Computed values

| compound | space group | functional | result |
|---|---|---|---|
| triclinic Cs2MoBrCl6 | P-1, #2 | r2SCAN+U+rVV10 shifted to the HSE06 gap | refractive index at long wavelengths 2.14; electronic permittivity 4.57; refractive index at 589 nm 2.14; birefringence at long wavelengths 0.593; birefringence at 589 nm 0.167; onset of direct absorption at 1 per μm 1.24 eV |
| tetragonal intermetallic Sc5Ni2RhIn2 | P4/mbm, #127 | DFT-r2SCAN | field gradient Vzz (In) -5.12 ×10²¹ V/m²; field gradient's asymmetry (In) 0.51; quadrupole coupling size (In) 95.7 MHz; highest NQR line (In) 15.6 MHz |
| monoclinic intermetallic U3NpOs2 | Cm, #8 | DFT-r2SCAN | volume 18.4 Å³/atom |
| CoPt9Zn2 | P4/mmm | DFT-r2SCAN | resistivity times mean free path along worst axis 13.3 ×10⁻¹⁶ Ω m² |